| Compound | Space group | Theory | min. optical phonon freq. at Γ (imag. as negative) [cm-1] |
|---|---|---|---|
| As2 Ga2 In1 P1 | P3m1 | GFN1-xTB (tight binding) | 31.71 |